First-principles data

Calculations on an O atom (bonded to 1 Ga and 2 Zn; 3.60 Å from the defect) at an O vacancy (charge +2; the missing O was bonded to 1 In, 1 Ga and 2 Zn; nearest metals Ga at 2.2 Å, In at 2.4 Å, Zn at 2.7 Å, Zn at 2.9 Å and Ga at 3.3 Å) in amorphous InGaZnO4 (cooled at 270 K/ps) with LAK on r2SCAN geometries (remark: such values missed their lab check; a learned potential made the glass) yield a quadrupole coupling C_Q of ¹⁷O of 4.73 MHz.
Calculations on an O atom (bonded to 2 In and 2 Ga; to 2 In and 1 Ga without the defect; 3.99 Å from the defect) at an O vacancy holding two H (charge +2; as one H on metal and a hydroxyl; the missing O was bonded to 1 In and 2 Ga; nearest metals Ga at 1.8 Å, In at 2.1 Å, Ga at 2.2 Å, In at 3.3 Å and Ga at 3.6 Å) in amorphous In-Ga-O with In:Ga = 1:2 with HSE06 on r2SCAN geometries (remark: such values missed their lab check; a learned potential made the glass; the structure isn't a minimum in HSE06) yield a quadrupole coupling C_Q of ¹⁷O of 3.30 MHz.
Calculations on an O atom (bonded to 1 In, 1 Ga and 2 Zn at 1.84 to 2.41 Å) in amorphous indium gallium zinc oxide with an atomic ratio of In:Ga:Zn = 4:2:3 (non-defective cell, melt-quench realization 1) with r2SCAN with semicore states (remark: such values missed their lab check; a learned potential made the glass; the sign means little, as η is near 1) yield a quadrupole coupling C_Q of ¹⁷O of -2.95 MHz.
Calculations on an O atom (neighbours Ga at 1.91 Å (which has 5 O), In at 2.08 Å (4 O), In at 2.25 Å (6 O), In at 2.43 Å (5 O); 3.39 Å from the defect) at an O vacancy holding one H (charge +1; as H on metal; the missing O was bonded to 3 In and 1 Zn; nearest metals In at 1.9 Å, In at 2.2 Å, In at 2.3 Å, Ga at 3.5 Å and Zn at 3.5 Å) in amorphous indium gallium zinc oxide with an atomic ratio of In:Ga:Zn = 2:1:1 with LAK on r2SCAN geometries (remark: such values missed their lab check; a learned potential made the glass; includes a lasting rearrangement of the glass) yield a quadrupole coupling C_Q of ¹⁷O of -2.40 MHz and a field-gradient asymmetry η of 0.37.
Calculations on an O atom (bonded to 4 In; 3.94 Å from the defect) at an O vacancy (charge 0; the missing O was bonded to 1 In and 2 Zn; nearest metals In at 1.7 Å, Zn at 1.7 Å, Zn at 2.6 Å, In at 3.5 Å and In at 3.6 Å) in amorphous In-Zn-O with In:Zn = 5:1 with r²SCAN (remark: such values missed their lab check; a learned potential made the glass; the sign means little, as η is near 1) yield a quadrupole coupling C_Q of ¹⁷O of -2.12 MHz and a field-gradient asymmetry η of 0.91.
Calculations on an O atom (bonded to 4 In at 2.06 to 2.18 Å) in amorphous In2O3 (non-defective cell, melt-quench realization 2) with r2SCAN with semicore states (remark: such values missed their lab check; a learned potential made the glass) yield a quadrupole coupling C_Q of ¹⁷O of 1.50 MHz.
Calculations on an O atom (bonded to 3 In and 1 Ga; 3.11 Å from the defect) at interstitial H (charge -1; as a hydroxyl; nearest metals In at 2.5 Å, Zn at 2.6 Å, In at 2.7 Å, In at 2.7 Å and In at 3.0 Å) in amorphous indium gallium zinc oxide with an atomic ratio of In:Ga:Zn = 4:1:1 with LAK on r2SCAN geometries (remark: such values missed their lab check; a learned potential made the glass; it may ionize in a larger cell; metals trap two of the electrons, and in HSE06 such forms are almost never as stable as charge +1) yield a quadrupole coupling C_Q of ¹⁷O of 1.49 MHz.
Calculations on an O atom (bonded to 2 In and 2 Zn at 2.00 to 2.34 Å) in amorphous In-Zn-O with In:Zn = 1:3 (non-defective cell, melt-quench realization 4) with LAK on r2SCAN geometries (remark: such values missed their lab check; a learned potential made the glass) yield a quadrupole coupling C_Q of ¹⁷O of -1.35 MHz.